| crystal | space group | case | method | result |
|---|---|---|---|---|
| Cu1 Mg2 Sc1 | F-43m, no. 216 | - | rev-vdW-DF2 | DOS near EF (about ±0.2 eV) 0.586 states/eV per atom; ⟨vF⟩ 4.256 10⁵ m/s |
| S4 Se2 Sn2 Ti1 | P-3m1, no. 164 | - | vdW-DF-cx | hole conductivity effective mass (directional harmonic mean) 0.735 m_0 |
| CsSrH2F | P4/mmm | +3% biaxial strain in the (001) plane, other dimensions held | DFT (PBEsol) | theoretical direct band gap 2.542 eV |
| AlB2-type manganese diboride | P6/mmm, no. 191 | - | PBEsol+DMFT | largest local d moment surviving at long times in the paramagnet 1.801 μ_B; maximum short-time (τ = 0) d-shell moment 2.491 μ_B |
| K2 O6 W1 Zr1 | Fm-3m, no. 225 | - | DFT-LDA | formation enthalpy -2.92 eV atom⁻¹ |
| RbSnAlF6 | P1 | - | DFT (PBEsol) | static dielectric constant 17.0 |
| Ba1 Ca1 Zn1 | P4/mmm, no. 123 | - | DFT-LDA | volume 32.6 A^3/atom |
| Cd3 Pt2 Sr1 | P6/mmm, no. 191 | - | r2SCAN+SOC | formation enthalpy -0.49 eV atom⁻¹ |